TlInAl2Po4 in I422
functional: rMS-RPBEl
mean atomic volume: 33 Å³ per atom

Hf3Pt4Si4 in C2/m, As_Si (next to 3 Hf and 6 Pt), site fraction 1/12
functional: mBEEF
density of electronic states g(E) within roughly 0.4 eV on either side of the Fermi level: 0.292 states/eV per atom

VPd5Au2 in I4/mmm
functional: PBEsol
lowest optical phonon frequency at Γ (imaginary shown as negative): 85.56 cm⁻¹

Sc2Pt2Ga in Immm
functional: PBEsol
calculated band-gap energy: 0.0 eV

CaSc2Pt3 (110) surface in P4/mmm, 9.2 Å slab
functional: r2SCAN+SOC
remark: doubtful: it includes the strain energy of another functional's geometry
specific surface energy: 1.1 J m⁻²

WCoNi2 in I4/mmm
functional: r²SCAN
calculated band-gap energy: 0.0 eV

MnCo3Ga4 in P4/mmm, Fe_Co (8-fold site), site fraction 1/12
functional: PBEsol
energy of substitution: 0.3 eV

V2Mn3CoSi2 in R3m, neutral Mn vacancy (site 1 of 3), 32-atom cell
functional: PBEsol+DMFT
maximum long-time d-shell magnetic moment in the paramagnetic phase: 0.271 μB
instantaneous d-shell moment (maximum over sites): 1.867 μB

LiH3Se2O6 in Pc, neutral Va_O (site 4 of 6), 48-atom supercell, elemental reference states
functional: r2SCAN+D4
formation energy E_f: 2.9 eV

Sr2Mg4SnGe3 in P-4m2, neutral Va_Ge (5-fold site), 30-atom supercell, elemental reference states
functional: PET-OMat-S (machine-learned potential)
formation energy E_f: 1.8 eV

PdGeSe4 in P-1
functional: r2SCAN+D3(BJ)
density of electronic states g(E) within roughly 0.4 eV on either side of the Fermi level: 0.297 states/eV per atom

Mg6Bi2N in Fm-3m
functional: PET-MAD-S 1.6 (machine-learned potential)
arithmetic mean of the Voigt and Reuss shear moduli: 21.52 GPa
modulus of elasticity (Hill average): 56.67 GPa
C11: 80.34 GPa
C12: 37.03 GPa
C44: 21.44 GPa
VRH Poisson's ratio: 0.317